Computed values

According to HSE06 hybrid DFT, a F atom occupying an O lattice site in CuInW2O8 in C2/c (Wyckoff position 8f (0.13, 0.32, 0.1)) has a (+/0) CTL above the VBM of 0.96 eV, a donor ionization energy (+/0) of 0.73 eV, an acceptor ionization energy (0/-) of 1.41 eV and a (0/-) CTL below the CBM of 0.27 eV.
According to r²SCAN+rVV10 with HSE06 band edges, a vacancy on the Se sublattice in 3R-molybdenum sulfide selenide in R3m has a PL band width W(300 K) for hole capture by the -1 state of 0.16 eV.
At the r²SCAN with HSE06 band edges level, a vacancy on the Mg sublattice in Mg6TiO8 in Fm-3m shows a number of singly occupied orbitals in the -1 charge state of 1 and a number of singly occupied orbitals in the -2 charge state of 0.00.
At the r²SCAN with HSE06 band edges level, a H interstitial defect in NaRhZrO4 in Imma shows a (+/0) CTL above the VBM of 1.94 eV, a donor ionization energy (+/0) of 1.14 eV, an acceptor ionization energy (0/-) of 2.04 eV and a (0/-) CTL below the CBM of 1.04 eV.
According to r²SCAN+rVV10, the (110) surface of Cs2GeCl6 in Fm-3m (ending in 2 Cl over Cs2GeCl2, from the bulk band edges) has an electron affinity of 4.87 eV.
According to HSE06 hybrid DFT, Ba2Cu(BO3)2 (31-1) in C2/m (terminated by O over B, from the bulk band edges) has an ionization potential (IP) of 6.17 eV.
At the r²SCAN+rVV10 with HSE06 band edges level, a Sb-on-La antisite in LaSbS2Br2 in P21/c (site multiplicity 4, Wyckoff letter e, coordinates 0.38 0.62 0.26) (remark: further charges may be stable) shows an acceptor ionization energy (0/-) of 2.15 eV, a (0/-) CTL below the CBM of 0.84 eV, a (-/2-) CTL above the VBM of 2.63 eV and a (-/2-) CTL below the CBM of 0.36 eV.
According to r2SCAN meta-GGA, the (20-1) surface of La2AuSn2 in C2/m (ending in La over LaSn) has a surface energy σ of 0.61 J/m².
According to r²SCAN+rVV10, a random alloy of Hf0.857Pt0.143Se2 in P-3m1 has a mean atomic volume of 24.8 Å3/atom.
According to r2SCAN meta-GGA, a neutral O vacancy in Ba2LuTaO6 in Fm-3m (O-rich) has a formation energy before relaxation of 6.98 eV and a change in net magnetic moment of 0.0 Bohr magnetons.
At the r²SCAN with HSE06 band edges level, O on Se's site in marcasite-type FeSe2 in Pnnm (in the growth that favours it most) (remark: further charges may be stable) shows a formation energy (charge +2, Fermi level at VBM) of 2.00 eV, a formation energy (charge +1, Fermi level at VBM) of 2.50 eV, a formation energy (charge 0, Fermi level at VBM) of 2.99 eV, a formation energy (charge -1, Fermi level at VBM) of 3.90 eV and a formation energy (charge -2, Fermi level at VBM) of 5.32 eV.
According to r2SCAN meta-GGA, a neutral Se vacancy in CuSe in Cmcm (site 8f at 0 0.49 0.57, Se-rich) has a formation energy before relaxation of 2.57 eV and a change in net magnetic moment of 0.0 Bohr magnetons.
According to r²SCAN with HSE06 band edges, a Mg atom occupying a Ga lattice site in GaAl2N3 in Cc (in the growth environment that most promotes this defect) (remark: further charges may be stable) has a formation energy with the Fermi level at midgap of 0.84 eV.
According to HSE06 hybrid DFT, Cl on O's site in α-GaPO4 in P3121 (site 6c at 0.13 0.73 0.8) has a (+/-) CTL above the VBM of 4.94 eV and a (+/-) CTL below the CBM of 1.75 eV.
At the r²SCAN+rVV10 level, Fe2NbS3 in P21/m shows a monolayer work function of 5.04 eV, a net magnetic moment of the monolayer of 4.95 μB per formula unit, a monolayer thickness between outermost atomic centers of 3.37 Å, an interlayer spacing in the crystal of 5.99 Å and a closest interlayer contact distance of 3.49 Å.
At the PBE0 level, Al on Sn's site next to In on Sn's site in rutile SnO2 in P42/mnm (remark: the host may rearrange around Al_Sn–In_Sn(+1)) shows a (+/0) CTL above the VBM of 1.14 eV.